Computed values

## rhombohedral Zr4SnS8 [R-3m], neutral Zr interstitial, 26-atom simulation cell, with respect to the elemental phases
MS1 results
remark: doubtful: it includes the strain energy of another functional's geometry
formation energy E_f: -0.44 eV

## orthorhombic ZrNiSi [Pnma], neutral antisite Zr on the Ni sublattice, 24-atom simulation cell, with respect to the elemental phases
SevenNet-0 (machine-learned potential) results
formation energy E_f: 1.97 eV

## Cs3NaMo2O8 [P-3m1], neutral He interstitial, 28-atom cell, from the pure elements
SOGGA11 results
remark: doubtful: it includes the strain energy of another functional's geometry
formation energy E_f: 0.89 eV

## Y8InSn5 [I-4], neutral Y vacancy (site 2 of 2), 28-atom cell, from the pure elements
GGA-PBEsol results
formation energy E_f: 2.91 eV

## trigonal BaSrAg2Zn2 [P-3m1], neutral Ag monovacancy, 24-atom simulation cell, with respect to the elemental phases
r²SCAN results
formation energy E_f: 0.80 eV

## tetragonal NbRu2Cu [P4/mmm], neutral Ru monovacancy, 32-atom simulation cell, with respect to the elemental phases
r²SCAN results
formation energy E_f: 1.52 eV

## triclinic LaTl5S4 [P-1], neutral Li interstitial, 30-atom simulation cell, with respect to the elemental phases
MACE-MPA-0 (machine-learned potential) results
formation energy E_f: -0.75 eV

## monoclinic NbTi5O12 [C2/m], neutral Ti monovacancy (site 3 of 3), 36-atom simulation cell, with respect to the elemental phases
HSE06 results
remark: doubtful: it includes the strain energy of another functional's geometry
formation energy E_f: 10.71 eV

## rhombohedral RuPt [R-3m], neutral Ru monovacancy, 32-atom cell, Pt-rich growth conditions
OFR2 results
remark: doubtful: it includes the strain energy of another functional's geometry
formation energy E_f: 1.46 eV

## trigonal HgZnSeTe [P3m1], neutral antisite Hg on the Zn sublattice (next to 4 Te), 32-atom simulation cell, with respect to the elemental phases
r²SCAN results
formation energy E_f: 0.85 eV

## rhombohedral VRuCoSi3 [R3m], neutral antisite Ru on the Co sublattice, 24-atom simulation cell, with respect to the elemental phases
r²SCAN results
formation energy E_f: 0.24 eV

## tetragonal Ca2Pt7CuP3 [I-4m2], neutral Ca monovacancy, 26-atom simulation cell, with respect to the elemental phases
r²SCAN results
formation energy E_f: 4.09 eV

## orthorhombic Pb3SnSSe3 [Pmm2], neutral S interstitial, 32-atom simulation cell, with respect to the elemental phases
MS2 results
remark: doubtful: it includes the strain energy of another functional's geometry
formation energy E_f: 0.90 eV

## scheelite LiYF4, neutral antisite Y on the Li sublattice, 24-atom simulation cell, with respect to the elemental phases
r²SCAN results
formation energy E_f: 3.42 eV

## monoclinic In3Ga4AlSb8 [Cm], neutral antisite Sb on the In sublattice (site 1 of 3), 48-atom simulation cell, with respect to the elemental phases
r²SCAN results
remark: doubtful
formation energy E_f: 1.66 eV

## monoclinic Mg2Cd2ZnTe5 [Cm], neutral antisite Mg on the Zn sublattice, 40-atom simulation cell, with respect to the elemental phases
GGA-PBEsol results
formation energy E_f: -0.97 eV

## orthorhombic La3AgN [Cmcm], neutral La monovacancy (14-fold site), 30-atom simulation cell, with respect to the elemental phases
r²SCAN results
remark: doubtful: it includes the strain energy of another functional's geometry
formation energy E_f: 1.78 eV

## trigonal In2Al4P5As [P3m1], neutral Al monovacancy (site 3 of 4), 48-atom simulation cell, with respect to the elemental phases
r2SCAN+D3(BJ) results
formation energy E_f: 5.01 eV

## tetragonal BaPdRhGe2 [I-4m2], neutral antisite Ge on the Rh sublattice, 25-atom simulation cell, with respect to the elemental phases
HSE06 results
remark: doubtful: it includes the strain energy of another functional's geometry
formation energy E_f: 1.87 eV

## monoclinic Ta2Nb4As3P3 [Cm], neutral Ta monovacancy (next to 2 As and 4 P), 36-atom simulation cell, with respect to the elemental phases
GGA-PBEsol results
formation energy E_f: 3.98 eV

## monoclinic Ga6P4AsSb [Pm], neutral antisite Sb on the P sublattice (site 1 of 4), 24-atom simulation cell, with respect to the elemental phases
r2SCAN+D3(BJ) results
remark: doubtful: it includes the strain energy of another functional's geometry
formation energy E_f: 0.90 eV

## monoclinic CuAuF5 [C2/c], neutral F monovacancy (next to 1 Au), 28-atom simulation cell, with respect to the elemental phases
SevenNet-0 (machine-learned potential) results
remark: doubtful: it includes the strain energy of another functional's geometry
formation energy E_f: 1.54 eV

## monoclinic Cd2Hg3Zn2Te7 [Cm], neutral Zn monovacancy (site 1 of 2), 42-atom simulation cell, with respect to the elemental phases
r2SCAN+D3(BJ)+SOC results
remark: doubtful: it includes the strain energy of another functional's geometry
formation energy E_f: 2.16 eV

## trigonal KInW2O8 [P-3m1], neutral K interstitial, 36-atom simulation cell, with respect to the elemental phases
r²SCAN results
formation energy E_f: -0.12 eV